Calculated properties

amorphous InGaZnO4 with 6.9 OH per nm², O atom (in Cl3HOTa; bonded to H and Ta) of the adsorbed product of the step O-TaCl4* + H2O → O-TaCl3(OH)* + HCl (earlier: TaCl5 binds at O-H and loses Cl as HCl), coverage 0.86 per nm² | r2SCAN ΔSCF on r2SCAN+rVV10 geometries (remark: its lab check passed, but had no case like this; one small patch, and a learned potential made the glass; the surface is metastable, as it has a lower form; the product may have lower forms) | O 1s core ionization energy (relative to the vacuum level of the surface with no adsorbate, calibrated using one experimental peak): 536.99 eV | O 1s binding energy shift relative to the substrate peak: 2.44 eV | O 1s BE shift from the substrate line (initial-state part only): 1.20 eV | relaxation contribution to the O 1s chemical shift with respect to the substrate peak: 1.24 eV
(001)-oriented polar orthorhombic Hf0.5Zr0.5O2 (space group Pca2_1) between short-circuited (110)-oriented molybdenum electrodes, 8 cation planes thick, ordered alloy, bcc Mo strained to fit the film, abrupt single-domain model, polarization counted from cubic fluorite, with 1/2 N added for each outermost cation at its top interface, polarized away from the top interface | r2SCAN+rVV10 (remark: not checked against measurements) | top-interface CBO shift from the stoichiometric-interface value: -0.12 eV